Calculated properties

Task: estimate the r2SCAN result for ZrTa3Nb4 (space group P4/mmm).
Answer: reflection dip wavelength λ_dip 540 nm and dip reflectance 43 %

Q: What does r2SCAN give for intermetallic Y5Ru4Cu (space group #123)?
A: The elastic stiffness C11 is 197 GPa, the elastic stiffness C12 is 58.6 GPa, the elastic stiffness C13 is 69.3 GPa, the elastic stiffness C33 is 158 GPa, the elastic stiffness C44 is 38.1 GPa and the elastic stiffness C66 is 37.0 GPa.